Computed values

- Fm-3m CeO2(111) on R-3m Bi2Te3(0001): r2SCAN+rVV10 work of separation (WoS) 0.301 J m-2, shortest interatomic distance across the interface 3.09 angstrom, dipole-induced potential shift at the interface -0.00557 eV
- Fm-3m BaO(100) on P31c Si3N4(10-10): r2SCAN+rVV10 work of separation (WoS) 2.38 J m-2, shortest interatomic distance across the interface 1.58 angstrom, dipole-induced potential shift at the interface -1.35 eV
- orthorhombic LaCrO3 (001)/rhombohedral BaTiO3 (11-20) stack, coincidence cell 2: r2SCAN+rVV10 work of separation (WoS) 3.19 J m-2, shortest interatomic distance across the interface 1.95 angstrom, dipole-induced potential shift at the interface 0.136 eV
- cubic GaSb (110)/trigonal MgAl2C2 (0001) stack: r2SCAN+rVV10 work of separation (WoS) 0.617 J m-2, shortest interatomic distance across the interface 2.11 angstrom, dipole-induced potential shift at the interface 1.21 eV
- hexagonal NbSe2 (0001)/cubic VH2 (111) stack: r2SCAN+rVV10 work of separation (WoS) 0.895 J m-2, shortest interatomic distance across the interface 2.39 angstrom, contact potential difference 1.20 eV
- Pm-3m TbHg(111) on R-3m GaGeTe(0001): r2SCAN+rVV10 (remark: this method failed a lab check: work of separation) work of separation (WoS) 1.15 J m-2
- Fm-3m SrF2(111) on R-3m TlErS2(0001): r2SCAN+rVV10 work of separation (WoS) 0.195 J m-2, shortest interatomic distance across the interface 3.29 angstrom, dipole-induced potential shift at the interface -0.0392 eV
- cubic Fe (110)/tetragonal Zr3GeO8 (103) stack: r2SCAN+rVV10 (remark: this method failed a lab check: work of separation) work of separation (WoS) 2.30 J m-2